* VO (space group I4/mmm), Fe substituting for V, 1 in 16: DFT (PBE) lattice parameter a 3.044 Å, c-axis lattice parameter 4.256 Å, average bond length at the dopant site (6 nearest neighbors) 2.193 Å, ΔV/V (per-atom volumes) 0.718 %
* chalcopyrite CuGaS$_{2}$: DFT (PBE) lattice parameter a 5.373 Å, c-axis lattice parameter 10.63 Å, density 4.270 g/cm^3, mean nearest-neighbor separation 2.316 Å, mean interatomic distance between gallium and its 4 nearest neighbouring atoms 2.323 Å; vs measured: a = 5.36 Å (298 K), density 4.35 g/cm³ (gallite, calculated from X-ray cell)
* half-Heusler ScPdSb, Ti substitutional on Sc, 1-in-8 replacement: r2SCAN meta-GGA lattice parameter a 6.323 Å, average bond length at the dopant site (4 nearest neighbors) 2.685 Å, ΔV/V (per-atom volumes) -0.883 %
* In$_{3}$GaAs$_{4}$ (space group P1): DFT (PBEsol) lattice parameter a 4.226 Å, cell parameter along the b axis 7.324 Å, c-axis lattice parameter 7.333 Å
* SiO$_{2}$ (space group P2$_{1}$2$_{1}$2$_{1}$), Ge substitutional on Si (site 1 of 2), 1-in-8 replacement: DFT (PBEsol) lattice parameter a 7.042 Å, cell parameter along the b axis 7.143 Å, c-axis lattice parameter 7.138 Å, average bond length at the dopant site (4 nearest neighbors) 1.739 Å, ΔV/V (per-atom volumes) 0.295 %
* NbSe2Br2, Ti substituting for Nb in a sheet, 1 in 6: DFT (PBEsol) lattice parameter a 6.582 Å, cell parameter along the b axis 11.65 Å, vertical distance between the top and bottom atoms 4.356 Å, average bond length at the dopant site (9 nearest neighbors) 2.700 Å, areal strain based on area per atom 0.298 %
* GeSiN$_{2}$O (space group Cm): DFT (PBE) lattice parameter a 5.674 Å, cell parameter along the b axis 9.167 Å, c-axis lattice parameter 5.034 Å
* ScGa$_{2}$AlN$_{4}$ (space group P$\bar{4}$2m), Sn substitutional on Al, 1-in-4 replacement: DFT (PBE) lattice parameter a 4.671 Å, c-axis lattice parameter 4.613 Å, average bond length at the dopant site (4 nearest neighbors) 2.143 Å, ΔV/V (per-atom volumes) 3.390 %